DFT results

With DFT-r2SCAN, we obtain for the (110) surface of MgZr2Mo (P4/mmm) (9.6 Å film) a surface formation energy of 1.73 J/m^2. Calculations on the (100) surface of Bi2CuO4 (I4/mmm) (9.8 Å film) with DFT-r2SCAN yield a surface formation energy of 0.75 J/m^2. Calculations on a (101)-oriented surface of Zr5AlPb2 (I4/mcm) (12.3 Å film) with r²SCAN+rVV10 (remark: doubtful: it includes the strain energy of another functional's geometry) yield a surface formation energy of 1.80 J/m^2. With DFT-PBEsol, we obtain for a (100)-oriented surface of SnS (stannous sulfide) (I4/m) (16.6 Å film) a surface formation energy of 0.10 J/m^2. With MACE-MPA-0 (machine-learned potential), we obtain for a (110)-oriented surface of FeSi (iron monosilicide) (Pm-3m) (5.8 Å film) a surface formation energy of 1.78 J/m^2. Calculations on a (100)-oriented surface of RbMgSb (P4/nmm) (17.0 Å film) with PET-OMAD-S (machine-learned potential) yield a surface formation energy of 0.43 J/m^2. With DFT-r2SCAN, we obtain for a (010)-oriented surface of VNb2TaO8 (Imm2) (10.2 Å film) (remark: not the ground state) a surface formation energy of 0.70 J/m^2. Calculations on a (100)-oriented surface of RbK2PtO4 (I-4m2) (12.7 Å film) with DFT-r2SCAN yield a surface formation energy of 0.56 J/m^2. With DFT-PBEsol, we obtain for a (101)-oriented surface of Sr4Zn (I4/m) (7.5 Å film) a surface formation energy of 0.53 J/m^2. With DFT-r2SCAN, we obtain for the (10-10) surface of Hf3Co2Au3 (P-62m) (12.0 Å film) a surface formation energy of 2.39 J/m^2. Calculations on the (010) surface of K2AuAgO4 (Amm2) (6.4 Å film) with DFT (LDA) (remark: doubtful: it includes the strain energy of another functional's geometry) yield a surface formation energy of 0.33 J/m^2. Calculations on a (100)-oriented surface of Cs3PtO4 (I4/mmm) (13.5 Å film) with DFT-HSE06 (remark: doubtful: it includes the strain energy of another functional's geometry) yield a surface formation energy of 0.30 J/m^2.